Simulation summary

crystal & symmetry & case & theory & remark & result \\
\hline
half-Heusler ScPtSb & - & neutral scandium-on-antimony antisite defect, 24-site supercell, all Δμ = 0 relative to the elemental phases & PBEsol & - & energy of formation 1.83 eV \\
Pd4Te7Se & R3 & - & PBEsol & - & calculated bandgap 0.00 eV \\
(010) α-HGaO2 surface & - & film 4.5 angstroms in thickness & PBE & - & E_vac − E_CBM 5.57 eV \\
In2SbBi & - & germanium at the bismuth position (site 2 of 3) in a sheet, substituted fraction x = 1/6 & r2SCAN & doubtful: it includes the strain energy of another functional's geometry & energy of substitution 1.03 eV \\
In4Se3S & Cm & nanosheet, thickness 1 layer & PBE+D3(BJ) & - & cleavage energy 0.30 J m⁻² \\
TiNbCN & P3m1 & - & optB86b-vdW & - & average DOS within approximately ±0.4 eV of the Fermi level 0.654 states/eV per atom \\
MgTa2O6 & Pmn21 & N substituting for O (site 4 of 4), 1 in 24 & PBEsol & - & energy of substitution 5.25 eV \\
W2S3Se & Pm & - & PBE+D3(BJ) & - & formation enthalpy -0.86 eV/atom \\